Calculated properties

Crystal; Symmetry; Method; Remark; Magnetization M [μB/atom]
MgAl2Se4; R-3m; HSE06+D3; -; 0.0
Cs2TlP7; Cm, No. 8; r2SCAN+rVV10; -; 0.0
MgPo; R-3m; DFT-r2SCAN; -; 0.0
Sc2Au3Al5; Cmc2_1, No. 36; DFT-r2SCAN; -; 0.0
AsSe (arsenic monoselenide); P2_1/c, No. 14; r2SCAN+rVV10; -; 0.0
AgInGa2As2S2; Pmm2; DFT-HSE06; -; 0.0
Cs2Te3; Cmc2_1, No. 36; DFT-r2SCAN; -; 0.0
HfTaMoTc; F-43m, No. 216; DFT-r2SCAN; -; 0.0
HfO2 (hafnium oxide); Pnma, No. 62; PBE0; -; 0.0
Y2Sc3S6; C2/m; r2SCAN+rVV10; -; 0.0
MgGa(CN2)2F; P-1; r2SCANh; -; 0.0
NaLiV2Mo2O12; Cm, No. 8; r2SCAN+rVV10; -; 0.0
BiAuO2; C2/c, No. 15; DFT-r2SCAN; -; 0.0
NdSbTe4; P4/nmm; optB86b-vdW; 4f moments left out; 0.0
BiSb3O6; P2_1, No. 4; r2SCAN+rVV10; -; 0.0
Li2CdPO3N; Pmn2_1, No. 31; DFT-HSE06; -; 0.0